{"compound": "MgNiTeO6", "space_group": "#163", "method": "r2SCAN+U", "volume [A^3/atom]": 11}